First-principles data

Co at an interstitial site in 3C-SiC (charge -1, defect conc. 1E20 cm-3, w/o free-carrier scattering) was studied in PBEsol (partly with r²SCAN force constants) + T-matrix and Boltzmann transport (remark: the same calculation in r2SCAN missed its lab check on dopants that give free carriers; the defect's scattering is probably a little low; may not be converged in the phonon mesh), where its κL (300 K, massless defect, IFC perturbation only) equals 340 W/m-K.